Q: What does DFT-r2SCAN give for the (110) facet of lanthanum gallium garnet [Ia-3d, cubic]?
A: The ionization energy is 6.24 eV.

Task: estimate the r2SCAN+rVV10 result for the (001) surface of Cs2ZnBr4 [Pnma].
Answer: ionization energy 6.02 eV

Task: estimate the r2SCAN+U result for the (001) facet of triclinic copper tungstate [P-1, triclinic].
Answer: ionization energy 7.43 eV

Task: estimate the r2SCAN+rVV10 result for the (102) facet of MgHgZn2Se4 [I-42m, tetragonal].
Answer: ionization energy 5.99 eV

Q: What does r2SCAN+rVV10 give for the (10-12) surface of K3I2Br [P-3m1]?
A: The ionization energy is 5.83 eV.

Task: estimate the DFT-r2SCAN result for the (001) facet of Ba2PdO3 [Immm, orthorhombic].
Answer: ionization energy 2.38 eV

Task: estimate the DFT-r2SCAN result for the (011) facet of InGaSnO5 [Pnma, orthorhombic].
Answer: ionization energy 6.60 eV

Q: What does DFT-r2SCAN give for the (001) facet of CaBi2O4 [C2/m, monoclinic]?
A: The ionization energy is 5.81 eV.

Q: What does r2SCAN+D4 give for the (001) facet of β-tellurium dioxide?
A: The ionization energy is 6.09 eV.

Q: What does DFT-r2SCAN give for the (010) surface of Gd3Ta12SbO36 [Cm]?
A: The ionization energy is 6.80 eV.

Task: estimate the DFT-r2SCAN result for the (110) surface of Cd2TeSe [I-42d].
Answer: ionization energy 5.74 eV

Task: estimate the r2SCAN+rVV10 result for the (100) facet of BaTe2F10 [C2/c, monoclinic].
Answer: ionization energy 7.77 eV

Q: What does r2SCAN+rVV10 give for the (001) facet of titanium trisulfide [P2_1/m, monoclinic]?
A: The ionization energy is 5.60 eV.

Q: What does r2SCAN+rVV10 give for the (10-14) facet of MgZnO2 [R-3m, rhombohedral]?
A: The ionization energy is 5.34 eV.

Task: estimate the DFT-r2SCAN result for the (01-12) facet of zinc hexafluorostannate [R-3, rhombohedral].
Answer: ionization energy 10.29 eV

Q: What does DFT-r2SCAN give for the (0001) facet of Pb4Bi2Se7 [R-3m, rhombohedral]?
A: The ionization energy is 5.77 eV.